First-principles data

antipolar orthorhombic (Pbca) Hf0.75Zr0.25O2 with Sc on 12.5% of the cation sites and compensating vacancies on 3.12% of the O sites (stress-free, one quasi-random Hf21Zr7Sc4O62 cell) was studied in HSE06 on r2SCAN+rVV10 geometries (remark: not checked against measurements), where its highest filled level relative to the polar Pca21 phase's (aligned at the anions) equals -0.08 eV and its lowest empty level relative to the polar Pca21 phase's (aligned at the anions) equals -0.22 eV.